DFT-r2SCAN gives the (110) surface of orthorhombic Zr3ZnO (zirconium zinc oxide) (Cmcm) (slab thickness = 6.5 Å) a density of states within about 0.2 eV of the Fermi level of 1.035 states/eV per atom.
HSE12s gives the (11-20) surface of rhombohedral Hf3ZrN3 (hafnium zirconium nitride) (R3m) (slab thickness = 6.4 Å) a density of states within about 0.2 eV of the Fermi level of 0.482 states/eV per atom.
DFT-HSE06 gives the (110) surface of RuCoCuAl (F-43m) (8.2 Å film) a density of states within about 0.2 eV of the Fermi level of 0.376 states/eV per atom, a spin polarisation near the Fermi level of -12.95 % and a largest spin moment on one atom of 2.066 μB.
DFT-HSE06 gives WRu2Zn (P4/mmm) a density of states within about 0.2 eV of the Fermi level of 0.396 states/eV per atom and a mean Fermi velocity of 4.277 10⁵ m/s.
DFT-PBEsol gives a hexagonal intermetallic Ba2CuZn(10-10) slab (P6_3/mmc) (slab thickness = 11.6 Å) (remark: doubtful: the k-mesh, or the interpolation on it, may be too coarse) a density of states within about 0.2 eV of the Fermi level of 0.885 states/eV per atom.
DFT-r2SCAN predicts that cubic intermetallic CaZnSn (F-43m) has a density of states within about 0.2 eV of the Fermi level of 0.109 states/eV per atom.
DFT-r2SCAN gives a rhombohedral intermetallic Rh3Co4(11-20) slab (R-3m) (slab thickness = 5.2 Å) a density of states within about 0.2 eV of the Fermi level of 0.770 states/eV per atom, a spin polarisation near the Fermi level of -60.86 % and a largest spin moment on one atom of 2.216 μB.
DFT-PBEsol predicts that the (10-10) surface of Y6FeSn2 (P-62m) (20.9 Å film) has a density of states within about 0.2 eV of the Fermi level of 0.937 states/eV per atom, a spin polarisation near the Fermi level of 0.61 % and a largest spin moment on one atom of 1.481 μB.
MS1 predicts that tetragonal ZrS (zirconium sulfide) (P4/nmm) has a density of states within about 0.2 eV of the Fermi level of 0.608 states/eV per atom and a mean Fermi velocity of 5.219 10⁵ m/s.
DFT-PBEsol predicts that rhombohedral intermetallic AuAg3In (R3m) has a density of states within about 0.2 eV of the Fermi level of 0.281 states/eV per atom.
DFT-HSE06 gives rhombohedral Zr4C3P (R-3m) a density of states within about 0.2 eV of the Fermi level of 0.127 states/eV per atom.
DFT-r2SCAN gives the (001) surface of Ni3Si4 (C2/m) (13.5 Å film) a density of states within about 0.2 eV of the Fermi level of 0.306 states/eV per atom.
DFT-r2SCAN gives a tetragonal intermetallic Cu5GaAl2(100) slab (I4/mmm) (slab thickness = 8.4 Å) a density of states within about 0.2 eV of the Fermi level of 0.293 states/eV per atom.
DFT-r2SCAN gives the (10-11) surface of hexagonal ScCo6Ge6 (scandium cobalt germanide) (P6/mmm) (slab thickness = 3.8 Å) a density of states within about 0.2 eV of the Fermi level of 0.700 states/eV per atom.
DFT-HSE06 predicts that a thin (10-10)-oriented layer of Zr6AlAs2 (zirconium aluminum arsenide) (≈13-Å-thick layer, indices in the ordered crystal's lattice basis) has a density of states within about 0.2 eV of the Fermi level of 0.588 states/eV per atom.
DFT (LDA) gives the (0001) surface of rhombohedral Ag4CuS2 (silver copper sulfide) (R-3m) (slab thickness = 21.3 Å) a density of states within about 0.2 eV of the Fermi level of 0.390 states/eV per atom.
DFT-HSE06 predicts that a monoclinic intermetallic Ni7In3(100) slab (C2/m) (slab thickness = 19.5 Å) has a density of states within about 0.2 eV of the Fermi level of 0.413 states/eV per atom.
r2SCAN+D3(BJ) gives a tetragonal intermetallic Zr4AuIn3(110) slab (P4/mmm) (slab thickness = 8.8 Å) a density of states within about 0.2 eV of the Fermi level of 0.939 states/eV per atom.
DFT-HSE06 gives Mn3Co2 (C2/c) a density of states within about 0.2 eV of the Fermi level of 0.849 states/eV per atom.
DFT-PBEsol gives trigonal La3BiS2 (lanthanum bismuth sulfide) (P-3m1) a density of states within about 0.2 eV of the Fermi level of 0.476 states/eV per atom, a shear modulus (Hill average) of 37.58 GPa, a Young's modulus (Hill average) of 96.44 GPa, an elastic constant C11 of 122.2 GPa, an elastic constant C12 of 42.02 GPa and an elastic constant C13 of 59.03 GPa.
DFT-HSE06 predicts that the (11-20) surface of trigonal CoPt2Ni2Si4 (cobalt platinum nickel silicide) (P3m1) (slab thickness = 3.9 Å) has a density of states within about 0.2 eV of the Fermi level of 0.457 states/eV per atom.
DFT-HSE06 predicts that the (001) surface of FePt3Ga (C2/c) (8.7 Å film) has a density of states within about 0.2 eV of the Fermi level of 0.360 states/eV per atom, a spin polarisation near the Fermi level of -8.16 % and a largest spin moment on one atom of 3.742 μB.
DFT-r2SCAN predicts that the (11-20) surface of trigonal BaYZn2Ge2 (barium yttrium zinc germanide) (P-3m1) (slab thickness = 6.4 Å) has a density of states within about 0.2 eV of the Fermi level of 0.428 states/eV per atom.
v2-sregTM gives rhombohedral InGa4PSb4 (R3m) a density of states within about 0.2 eV of the Fermi level of 0.051 states/eV per atom.
DFT-r2SCAN predicts that the (110) surface of Ti6C3O2 (C2/m) (4.3 Å film) has a density of states within about 0.2 eV of the Fermi level of 0.679 states/eV per atom.
DFT-PBEsol gives a monoclinic Hf4NbC2N3(010) slab (Cm) (slab thickness = 9.0 Å) a density of states within about 0.2 eV of the Fermi level of 0.324 states/eV per atom.
vdW-DF3-opt1 gives a cubic intermetallic ScIrBi(110) slab (F-43m) (slab thickness = 6.8 Å) a density of states within about 0.2 eV of the Fermi level of 0.964 states/eV per atom.
optB88-vdW gives a tetragonal intermetallic Pd5Zn4Al(110) slab (P4/mmm) (slab thickness = 8.8 Å) (remark: doubtful) a density of states within about 0.2 eV of the Fermi level of 0.297 states/eV per atom.
DFT-r2SCAN gives the (101) surface of tetragonal Hf4CuP (hafnium copper phosphide) (P4/mcc) (slab thickness = 8.1 Å) a density of states within about 0.2 eV of the Fermi level of 0.801 states/eV per atom.
DFT-HSE06 predicts that a tetragonal Zr6C2N(101) slab (P4_2/mnm) (slab thickness = 9.5 Å) has a density of states within about 0.2 eV of the Fermi level of 0.448 states/eV per atom.
DFT (LDA) predicts that the (010) surface of orthorhombic ZrMoN2 (zirconium molybdenum nitride) (Pnma) (slab thickness = 6.1 Å) has a density of states within about 0.2 eV of the Fermi level of 0.496 states/eV per atom.
DFT (LDA) gives rhombohedral AgTlO2 (silver thallium oxide) (R-3m) a density of states within about 0.2 eV of the Fermi level of 0.253 states/eV per atom and a mean Fermi velocity of 2.285 10⁵ m/s.